{"formula": "TiReB3(111)", "sg": "Cmcm", "xc": "PBEsol", "surface energy [J m⁻²]": 2.74}
{"formula": "LaYRu4Si4", "sg": "P4/mmm", "xc": "r2SCAN", "density [g/cc]": 7.18, "signed distance to the hull of all other phases (positive above) [meV per atom]": 4, "energy of cohesion [eV per atom]": 6.14, "density of states at the Fermi level [per eV per atom]": 0.44}
{"formula": "CdSb2", "sg": "I4122", "xc": "r²SCAN+rVV10", "net magnetic moment μ [μ_B/atom]": 0.00}
{"formula": "MgCdTe2", "sg": "P-3m1", "xc": "r²SCAN+rVV10", "cell volume per atom [Å³ per atom]": 27.0}
{"formula": "KLaIn2Pb2", "sg": "I4/mmm", "xc": "r²SCAN+rVV10", "density [g/cc]": 7.70, "signed distance to the hull of all other phases (positive above) [meV per atom]": 71, "energy of cohesion [eV per atom]": 3.22, "density of states at the Fermi level [per eV per atom]": 0.59}
{"formula": "Li4Ag5CuCd4In8Ga2S24", "sg": "P-4", "xc": "r2SCAN", "cell volume per atom [Å³ per atom]": 23.4}
{"formula": "Y2ZrN3", "sg": "P-3m1", "xc": "r2SCAN", "elastic shear modulus [GPa]": 147, "Young's modulus (Y) [GPa]": 354}
{"formula": "Sc2Zr3GeS10", "sg": "C2/m", "xc": "r2SCAN", "dominant facet family's share of the equilibrium crystal shape (ECS) area [%]": 78, "equilibrium morphology flatness": 7.32, "elongation of the equilibrium morphology": 1.02, "formation energy ΔE_f for a 5 nm crystallite [eV per atom]": -1.638}
{"formula": "Rb3PbLa4Ta5O21", "sg": "P21/m", "xc": "r2SCAN", "cell volume per atom [Å³ per atom]": 16.7}
{"formula": "Hf4ZnPb2", "sg": "Cmmm", "xc": "r²SCAN+rVV10", "computed band gap E_g [eV]": 0.00}
{"formula": "LiAlW2N4", "sg": "Pnnm", "xc": "HSE06", "computed E_g (direct) [eV]": 2.33}
{"formula": "Mg2Al7", "sg": "P-31m", "xc": "r2SCAN", "average vacancy-set energy [eV]": 0.82}
{"formula": "GeSi7C8", "sg": "P63mc", "xc": "HSE06+D3", "ΔH_f [eV per atom]": -0.26}
{"formula": "Hg11Te12", "sg": "P-42m", "xc": "r²SCAN+rVV10, with faces that a learned potential relaxed and DFT didn't", "E_f (5 nm NP, from slabs relaxed by MLIP, not DFT) [eV per atom]": -0.045}
{"formula": "CsAl2SbTe2", "sg": "P-4m2", "xc": "the study of doping limits (r²SCAN+rVV10, against HSE06's band edges)", "p-type pinning level E_pin − E_VBM [eV]": 0.13, "n-type doping limit below the conduction band minimum [eV]": -0.04, "lower of the two doping limits, each measured into the gap from its band edge [eV]": -0.04}
{"formula": "Bi5Nb2O12", "sg": "C2/m", "xc": "r2SCAN", "cell volume per atom [Å³ per atom]": 14.9}
{"formula": "KBeAlTe3", "sg": "C2/c", "xc": "r²SCAN+rVV10", "elastic shear modulus [GPa]": 12, "Young's modulus (Y) [GPa]": 31}
{"formula": "CaYGaGeO6(111)", "sg": "P21", "xc": "r²SCAN+rVV10", "surface energy [J m⁻²]": 1.67}
{"formula": "(N2O)(PF5)7", "sg": "P3m1", "xc": "r²SCAN+rVV10", "self-trapped hole (STH) binding energy [eV]": 0.49, "self-trapped hole level depth [eV]": 1.21}
{"formula": "tetragonal TlInSe2", "sg": "I4/mcm", "xc": "HSE06", "computed E_g (direct) [eV]": 1.11, "computed band-gap energy (incl. SOC) [eV]": 0.90, "expt.": "smallest direct gap 1.36 eV (TlSe type, single crystal, forbidden direct transition, extrapolated to zero pressure, optical absorption), band gap 1.2 eV (indirect)"}
{"formula": "Ni6GeP2(11-22)", "sg": "P-62c", "case": "no spin", "xc": "LDA", "surface energy [J m⁻²]": 1.46}
{"formula": "Sc4Ti4Nb8C12ON4", "sg": "Cm", "case": "no spin", "xc": "r2SCAN", "ΔH_f [eV per atom]": -1.06}
{"formula": "La32O31Se8S16F", "sg": "Pmm2", "case": "no spin", "xc": "r2SCAN", "ΔH_f [eV per atom]": -3.15}
{"formula": "YAu3", "sg": "Pmmn", "xc": "r2SCAN", "density [g/cc]": 14.22, "signed distance to the hull of all other phases (positive above) [meV per atom]": -29, "energy of cohesion [eV per atom]": 4.34, "density of states at the Fermi level [per eV per atom]": 0.33}